Simulation summary

Compound, System, Method, Remark, "Removal energy (at the easiest site found, with any ligands taken from the surface) [eV]"
"TiSi2(C54)(001), rearranged from the bare surface, at 5.1 adsorbed Br per nm²", "removal of one surface atom as TiBr(g), 1.57 nm² cell", RPBE//r2SCAN+rVV10, "not checked against measurements; a rebuilt layer, which a real surface needn't reach; an upper bound", 5.26
"Ge(100) slab with I surface coverage of 9.4 atoms per square nanometre, built from the bare p(2×2) surface with buckled dimers", "removal of one surface atom as GeI4(g), 1.28 nm² cell", rev-vdW-DF2//r2SCAN+rVV10, "not checked against measurements; a rebuilt layer, which a real surface needn't reach; an upper bound", 1.31
"Br-covered Pd(111) at a coverage of 5.1 Br atoms/nm², starting from the clean surface", "removal of one surface atom as Pd(g), 0.79 nm² cell", RPBE//r2SCAN+rVV10, not checked against measurements; an upper bound; its electronic state is in doubt; r2SCAN+rVV10's magnetism here may be an artefact, 3.49
"β-Si3N4(10-10) surface bearing 4.5 NH2 and 4.5 NH per nm², with 0.8 HCl per nm² adsorbed", "removal of one surface atom as NH3(g), 1.32 nm² cell", r2SCAN+rVV10, not checked against measurements; an upper bound, 1.42